Cu4La5P4O4Cl2 (No. 139), r2SCAN structure by GGA-PBEsol => (ρ₀λ)_a, constant mean free path 33.6 ×10⁻¹⁶ Ω m², product of bulk resistivity and electron mean free path for current along c, with constant mean free path 24800 ×10⁻¹⁶ Ω m², resistivity times electron mean free path (same λ for all states, from the directional mean of the conductivity) 50.4 ×10⁻¹⁶ Ω m²
NiZr4P (No. 124), r2SCAN structure by LAK => (ρ₀λ)_a, constant mean free path 20.9 ×10⁻¹⁶ Ω m², product of bulk resistivity and electron mean free path for current along c, with constant mean free path 15.9 ×10⁻¹⁶ Ω m², resistivity times electron mean free path (same λ for all states, from the directional mean of the conductivity) 18.9 ×10⁻¹⁶ Ω m²
V3B4 (Immm) by RPBE (remark: not checked against measurements) => (ρ₀λ)_a, constant mean free path 8.00 ×10⁻¹⁶ Ω m², ρ₀λ product along b (constant mean free path approximation) 10.1 ×10⁻¹⁶ Ω m², product of bulk resistivity and electron mean free path for current along c, with constant mean free path 10.4 ×10⁻¹⁶ Ω m², product of bulk resistivity and electron mean free path, averaged over current directions, with constant mean free path 9.37 ×10⁻¹⁶ Ω m²
InPd (No. 221) by GGA-PBEsol (remark: not checked against measurements) => ρ₀λ figure of merit in the constant-mean-free-path approximation 8.85 ×10⁻¹⁶ Ω m²
InAg2Mg (No. 225), r2SCAN structure by r²SCAN (remark: the lattice has imaginary phonons at 295 K in one or more functionals) => ρ₀λ figure of merit in the constant-mean-free-path approximation 12.1 ×10⁻¹⁶ Ω m²
CaNi2As2 (I4/mmm), r2SCAN structure by LAK => (ρ₀λ)_a, constant mean free path 14.4 ×10⁻¹⁶ Ω m², product of bulk resistivity and electron mean free path for current along c, with constant mean free path 9.53 ×10⁻¹⁶ Ω m², resistivity times electron mean free path (same λ for all states, from the directional mean of the conductivity) 12.3 ×10⁻¹⁶ Ω m²
Be2Zr (No. 191) by RPBE (remark: not checked against measurements; the lattice has imaginary phonons at 295 K in one or more functionals) => (ρ₀λ)_a, constant mean free path 12.8 ×10⁻¹⁶ Ω m², product of bulk resistivity and electron mean free path for current along c, with constant mean free path 6.89 ×10⁻¹⁶ Ω m², product of bulk resistivity and electron mean free path, averaged over current directions, with constant mean free path 9.95 ×10⁻¹⁶ Ω m²
CaRhIn (Pnma), r2SCAN structure, axes b < a < c by r2SCAN + SOC => (ρ₀λ)_a, constant mean free path 17.6 ×10⁻¹⁶ Ω m², ρ₀λ product along b (constant mean free path approximation) 12.9 ×10⁻¹⁶ Ω m², product of bulk resistivity and electron mean free path for current along c, with constant mean free path 16.9 ×10⁻¹⁶ Ω m², resistivity times electron mean free path (same λ for all states, from the directional mean of the conductivity) 15.5 ×10⁻¹⁶ Ω m²
AuNa2 (No. 140), r2SCAN structure by HSE => (ρ₀λ)_a, constant mean free path 23.6 ×10⁻¹⁶ Ω m², product of bulk resistivity and electron mean free path for current along c, with constant mean free path 9.09 ×10⁻¹⁶ Ω m², resistivity times electron mean free path (same λ for all states, from the directional mean of the conductivity) 15.4 ×10⁻¹⁶ Ω m²
YTe2 (No. 129), r2SCAN structure by LAK (remark: without dispersion, so weakly bound layers or chains may lie too far apart) => (ρ₀λ)_a, constant mean free path 18.5 ×10⁻¹⁶ Ω m², product of bulk resistivity and electron mean free path for current along c, with constant mean free path 10200 ×10⁻¹⁶ Ω m², resistivity times electron mean free path (same λ for all states, from the directional mean of the conductivity) 27.7 ×10⁻¹⁶ Ω m²
L12 Ir3Hf, r2SCAN structure by HSE => ρ₀λ figure of merit in the constant-mean-free-path approximation 9.63 ×10⁻¹⁶ Ω m²
BaPt (P63/mmc), r2SCAN structure by HSE => (ρ₀λ)_a, constant mean free path 51.6 ×10⁻¹⁶ Ω m², product of bulk resistivity and electron mean free path for current along c, with constant mean free path 56.0 ×10⁻¹⁶ Ω m², resistivity times electron mean free path (same λ for all states, from the directional mean of the conductivity) 53.0 ×10⁻¹⁶ Ω m²
Ga3Co (No. 136), r2SCAN structure by r²SCAN => (ρ₀λ)_a, constant mean free path 36.1 ×10⁻¹⁶ Ω m², product of bulk resistivity and electron mean free path for current along c, with constant mean free path 31.2 ×10⁻¹⁶ Ω m², resistivity times electron mean free path (same λ for all states, from the directional mean of the conductivity) 34.3 ×10⁻¹⁶ Ω m²
VYB4 (No. 55), r2SCAN structure, axes c < a < b by r2SCAN + SOC => (ρ₀λ)_a, constant mean free path 73.4 ×10⁻¹⁶ Ω m², ρ₀λ product along b (constant mean free path approximation) 41.6 ×10⁻¹⁶ Ω m², product of bulk resistivity and electron mean free path for current along c, with constant mean free path 31.8 ×10⁻¹⁶ Ω m², resistivity times electron mean free path (same λ for all states, from the directional mean of the conductivity) 43.4 ×10⁻¹⁶ Ω m²
GaSrGe (No. 194), r2SCAN structure by GGA-PBEsol => (ρ₀λ)_a, constant mean free path 33.0 ×10⁻¹⁶ Ω m², product of bulk resistivity and electron mean free path for current along c, with constant mean free path 19.7 ×10⁻¹⁶ Ω m², resistivity times electron mean free path (same λ for all states, from the directional mean of the conductivity) 27.0 ×10⁻¹⁶ Ω m²
Heusler InTiCu2, r2SCAN structure by r2SCAN + SOC => ρ₀λ figure of merit in the constant-mean-free-path approximation 12.4 ×10⁻¹⁶ Ω m²